Ni₂RhCu₅ (space group Pbam) by r²SCAN => enthalpy of formation 0.05 eV/atom
ScVO₂(SeO₃)₂ (space group P2₁/c) by r2SCAN shifted to the HSE06 gap => refractive index nb at 589 nm 2.02, 589 nm refractive index for polarization 8° off the c-axis 2.03, RI at 589 nm (almost normal to the bc plane) 2.16